Calculated properties

gas-phase conversion of the N,N'-dimethylacetamidinate complex Rh(Me-amd)(CO) to RhH(Me-amd)I(CO) by oxidative addition of HI, Me-amd: N,N'-dimethylacetamidinate / ωB97X-D3(BJ) / I-H distance (broken bond, in the product) 3.10 Å / I-H Mayer bond order (broken bond, in the product) 0.02 / Rh-I distance (new bond in the product) 2.58 Å / Rh-I Mayer bond order (new bond in the product) 0.91 / Rh-H distance (new bond in the product) 1.49 Å / Rh-H Mayer bond order (new bond in the product) 0.94
the reactant complex of the gas-phase oxidative addition IrH(PF3)3 + HI → IrH2I(PF3)3, singlet / ωB97X-D3(BJ) / I-H distance (bond that the reaction breaks) 1.61 Å / I-H Mayer bond order (bond that the reaction breaks) 0.95 / Ir-I distance (bond that the reaction forms) 2.70 Å / Ir-I Mayer bond order (bond that the reaction forms) 0.43 / Ir-H distance (bond that the reaction forms) 3.44 Å / Ir-H Mayer bond order (bond that the reaction forms) 0.00